Computed values

CrAuSrTe3 (P2_1/m)
functional: r2SCAN+rVV10
elastic constant C44: 22.1 GPa
elastic constant C55: 17.3 GPa
elastic constant C66: 35.1 GPa
elastic constant C15: -5.7 GPa
elastic constant C25: -3.2 GPa
elastic constant C35: 8.5 GPa

NiPdO3 (R-3)
functional: r2SCAN+U
elastic constant C11: 327 GPa
elastic constant C12: 152 GPa
elastic constant C13: 148 GPa
elastic constant C33: 262 GPa
elastic constant C44: 94.2 GPa
elastic constant C14: -2.8 GPa